| crystal | symmetry | case | theory | remark | result |
|---|---|---|---|---|---|
| reaction Mo(CH2CHCH2)Cp(CO)2(g) + 3 CH3OH(g) → Mo(s) + 8/3 CH3CHCH2(g) + 3 HCHO(g) + 2 CO(g) | - | - | ωB97M-V with measured sublimation enthalpies | this method missed its lab check | reaction enthalpy at 298 K 2.16 eV |
| (2×1)-reconstructed Si(100) surface with one Si–OH and one Si–H per dimer, all Si–OH on the same side of the row | - | surface Si atom (bonded to H and 2 Si, and to C of the adsorbate; 1.4 Å below the adsorbate-free surface's top heavy atom) beside reacted acetylacetone (enol) (inserted into a surface Si-Si bond), at a coverage of 0.85/nm² | r2SCAN on r2SCAN+rVV10 geometries | other products may be lower | Bader charge of Si (ground state) 1.26 e; Bader charge of Si (with the core hole, counting its charge) -0.07 e |
| amorphous phase of SiO2 | - | one Kr atom, at rest in the lowest-energy site of one cell, centered 3.05 Å from the nearest atom of the pristine glass, shortest contact Kr–O 3.13 Å | r2SCAN+rVV10 | a learned potential made the glass | harmonic wavenumber of the guest with the glass held still (highest mode) 90 cm-1; harmonic wavenumber of the guest with the glass held still (2nd highest mode) 60 cm-1; harmonic wavenumber of the guest with the glass held still (3rd highest mode) 40 cm-1 |
| SnO2 (P42/mnm) with P on 4.17% of the Sn sites (1.1×10²¹ cm⁻³) | - | periodic array of neutral dopants, at the undoped r2SCAN lattice, no spin-orbit coupling | LAK on r2SCAN geometries | not checked against measurements | Fermi level above the conduction band edge (undoped host with as many electrons in jellium) 1.253 eV |
| graphite(0001) | - | one impact of a neutral 42 eV Ar atom, incident along the normal, on a line that passes 0.70 Å from C at the top and 0.72 Å from C at the top, slab at 0 K, depths below the host's highest atom, negative above it | r2SCAN molecular dynamics | one trajectory, not a mean | kinetic energy of the slab (at 63.3 fs) 12.44 eV; kinetic energy of the slab (at 84.9 fs) 17.92 eV; kinetic energy of the slab (at 97.4 fs) 14.69 eV; kinetic energy of the slab (at 108.5 fs) 12.55 eV; kinetic energy of the slab (at 119.3 fs) 17.25 eV; kinetic energy of the slab (at 130.5 fs) 14.05 eV |
| monoclinic HfO2 | P21/c | Be on Hf's site, net spin 0 μB at charge 0 and 1 μB at charge -1, in a metastable form at charge -1 | DD-r2SCAN | it has rearranged away from the named sites; the same atoms are lower as another defect; one charge is never the lowest (negative U); one vibration describes it poorly; such values missed their lab check | effective phonon energy (charge 0, along the 0/-1 configuration coordinate) 88 meV; Huang Rhys factor (charge -1, from the geometry of charge 0) 130; effective phonon energy (charge -1, along the 0/-1 configuration coordinate) 32 meV |
| polar orthorhombic (Pca21) ZrO2 with Al on 6.25% of the cation sites and compensating vacancies on 1.56% of the O sites | - | (001) film at -3% biaxial strain, one quasi-random Zr30Al2O63 cell, uniform polarization reversal with oxygen crossing the cation planes, through Pbcm | r2SCAN+rVV10 | - | mean travel of the anions relative to the cations 0.690 Å; effective charge of an anion over its travel -1.95 e |
| Cu2O(100) with 5.6×10¹⁴ cm⁻² bridging OH (copper native oxide model) | - | tricarbonyl(trimethylenemethane)ruthenium adsorbed on a full inhibitor layer of (dimethylamino)trimethylsilane (bound by SiMe3(NMe2) + H* → SiC3H9* + C2H7N; 2.8 per nm²), less one molecule per cell,, 1.43 nm² surface unit cell | HSE06-D3(BJ)//r2SCAN+rVV10 | not checked against measurements | molecular adsorption energy (negative if bound) -0.82 eV |
| ruthenium monosilicide | Pm-3m | freestanding 0.21 nm (110) film, 1 ML, T = 300 K, I ∥ [1-10] | r2SCAN | not checked against measurements; magnetic here, unlike the bulk, perhaps spuriously | ballistic conductance per width (Fermi level shifted by -0.2 eV) 4.36 G₀/nm; ballistic conductance per width (Fermi level shifted by -0.1 eV) 4.30 G₀/nm; ballistic conductance per width (Fermi level shifted by +0.1 eV) 4.13 G₀/nm; ballistic conductance per width (Fermi level shifted by +0.2 eV) 4.02 G₀/nm |
| aqueous cleavage of the Si-O bond of Si(OH)2-O in the ring Si(OH)2O(Si(OH)2O)3 (a cluster model of SiO2) by water | - | microsolvated by 3 additional waters, in pure water, associative channel | r2SCAN-D4/SMD//B3LYP-D4 | this method missed its lab check | Gibbs energy barrier at 25 °C (largest rise from the reactants or any minimum reached first) 79.4 kJ/mol; log10 of the Eyring rate per bond in s⁻¹ (25 °C, in pure water) -1.1 |
| gas-phase electron-impact dissociative ionization e + MoBr2(CO) → MoBr2⁺ + CO + 2e | - | - | r2SCAN-D4//ωB97X-D3(BJ) | not checked against measurements | thermochemical threshold energy at 0 K 9.64 eV |
| loss of one H atom from adsorbed CH3CH(CH3)OH to the W(110) surface, leaving CH3CH(CH2)OH* and H* | - | - | harmonic transition-state theory on optB88-vdW//rev-vdW-DF2 | the same calculation in rev-vdW-DF2 missed its lab check on barriers | log10 of the forward rate constant in s⁻¹ (200 °C) 5.2; log10 of the forward rate constant in s⁻¹ (300 °C) 6.4; log10 of the forward rate constant in s⁻¹ (400 °C) 7.2; log10 of the backward rate constant in s⁻¹ (300 °C, per site at unit coverages) 2.3; log10 of the reaction probability per collision from the gas (300 °C) -1.1 |